Calculated properties

silicon carbide (#186), N interstitial at an a-type TED, 4H form, slip vector 1/3⟨11-20⟩ on (1-100), line sense along [0001], best core structure found by energy, defect repeat distance along the line 10.1 Å
functional: HSE06 on r²SCAN geometries
remark: the same calculation in r2SCAN missed its lab check in Si; the clean core has a lower form, which was corrected for; may not be converged with the cell's size; a better reconstructed core would probably bind less
E_b to the dislocation (E_b > 0 attractive), E_F − E_VBM = 0.97 eV: 7.10 eV
E_b to the dislocation (E_b > 0 attractive), E_F − E_VBM = 1.89 eV: 7.21 eV

Si (Fd-3m), interstitial V at the perfect 60° dislocation, Burgers vector 1/2⟨110⟩, line along ⟨110⟩, glide plane (111), core structure: glide set, with a 5/7 ring and its core atoms paired along the line, one defect per 15.4 Å of line
functional: HSE06 on r²SCAN geometries
remark: the same calculation in r2SCAN missed its lab check
E_b to the dislocation (E_b > 0 attractive), E_F − E_VBM = 0.23 eV: 0.31 eV
E_b to the dislocation (E_b > 0 attractive), E_F − E_VBM = 0.73 eV: 0.32 eV